Simulation summary

Formula & Symmetry & Case & Functional & Remark & Minimum eigenvalue of ΔP$_{ij}$ = P$_{ij}$(saddle) − ⟨P$_{ij}$(ground state)⟩, averaged over orientations, P being the elastic dipole tensor (positive for expansion) [eV] & Intermediate principal component of the activation elastic dipole, saddle point minus orientation-averaged ground state (positive if it expands the crystal) [eV] & ΔP$_{max}$, largest principal elastic dipole of the transition state after subtracting the orientation-averaged ground-state dipole (positive for dilatation of the crystal) [eV] \\
\hline
Cu & Fm-3m & Cr migration by the vacancy mechanism, path: the lowest for long-range travel, on Cu's site, paired with a vacancy of Cu & r2SCAN meta-GGA & a rival form or path lies close; the same calculation in PBEsol missed its lab check & -1.2 & 0.4 & 5.9 \\